First-principles data

At the r²SCAN+rVV10 level, CsYBeTe3 (Cmcm, orthorhombic) shows a mean Bader charge (Cs) of 0.79 e, a mean Bader charge (Y) of 1.86 e, a mean Bader charge (Be) of 1.52 e and a mean Bader charge (Te) of -1.39 e.
At the DFT (r2SCAN) level, Sm3CuSnS7 (P6_3, hexagonal) shows a mean Bader charge (Sm) of 1.98 e, a mean Bader charge (Cu) of 0.39 e, a mean Bader charge (Sn) of 1.61 e and a mean Bader charge (S) of -1.13 e.
According to DFT (r2SCAN), Ti6Fe5 (Immm) has a mean Bader charge (Ti) of 1.22 e and a mean Bader charge (Fe) of -1.47 e.
At the r²SCAN+rVV10 level, C33H33Fe3MoO3P3 (R3, rhombohedral) shows a mean Bader charge (Mo) of 1.16 e, a mean Bader charge (Fe) of 0.84 e, a mean Bader charge (H) of -0.03 e, a mean Bader charge (C) of -0.12 e, a mean Bader charge (P) of 1.64 e and a mean Bader charge (O) of -1.24 e.
At the r²SCAN+rVV10 level, K4ZrTe4 (P42/nmc) shows a mean Bader charge (K) of 0.80 e, a mean Bader charge (Zr) of 1.68 e and a mean Bader charge (Te) of -1.22 e.
According to DFT (r2SCAN), Sr2Rh2Cu (Immm, orthorhombic) has a mean Bader charge (Sr) of 1.27 e, a mean Bader charge (Rh) of -1.08 e and a mean Bader charge (Cu) of -0.38 e.
According to r²SCAN+rVV10, ordered Hg0.5Zn0.5Te (Pna2_1, orthorhombic) has a mean Bader charge (Hg) of 0.18 e, a mean Bader charge (Zn) of 0.59 e and a mean Bader charge (Te) of -0.39 e.
According to DFT (r2SCAN), Ni4Rh3Cu (I4/mmm) has a mean Bader charge (Ni) of 0.15 e, a mean Bader charge (Rh) of -0.23 e and a mean Bader charge (Cu) of 0.10 e.
At the DFT (r2SCAN) level, SrCeZn4 (Imm2, orthorhombic) shows a mean Bader charge (Sr) of 1.30 e, a mean Bader charge (Ce) of 1.31 e and a mean Bader charge (Zn) of -0.65 e.
At the r²SCAN+rVV10 level, Cs10Po4Se (I4/m, tetragonal) shows a mean Bader charge (Cs) of 0.73 e, a mean Bader charge (Po) of -1.44 e and a mean Bader charge (Se) of -1.50 e.
According to r²SCAN+rVV10, KNaHgBr4 (P21/m) has a mean Bader charge (K) of 0.86 e, a mean Bader charge (Na) of 0.89 e, a mean Bader charge (Hg) of 0.66 e and a mean Bader charge (Br) of -0.60 e.
According to DFT (r2SCAN), Li2MgBr4 (Cmmm, orthorhombic) has a mean Bader charge (Li) of 0.91 e, a mean Bader charge (Mg) of 1.71 e and a mean Bader charge (Br) of -0.89 e.
At the r²SCAN+U level, KSrCrO4 (Pnma, orthorhombic) shows a mean Bader charge (K) of 0.85 e, a mean Bader charge (Sr) of 1.66 e, a mean Bader charge (Cr) of 2.05 e and a mean Bader charge (O) of -1.14 e.
According to r²SCAN+U, K2CoSi4O10 (P-1) has a mean Bader charge (K) of 0.88 e, a mean Bader charge (Co) of 1.44 e, a mean Bader charge (Si) of 3.33 e and a mean Bader charge (O) of -1.65 e.
At the DFT (r2SCAN) level, MgPtTe (F-43m, cubic) shows a mean Bader charge (Mg) of 1.64 e, a mean Bader charge (Pt) of -1.43 e and a mean Bader charge (Te) of -0.21 e.
According to r²SCAN+rVV10, Cs3Pb4Cl12 (Im-3) has a mean Bader charge (Cs) of 0.89 e, a mean Bader charge (Pb) of 1.38 e and a mean Bader charge (Cl) of -0.68 e.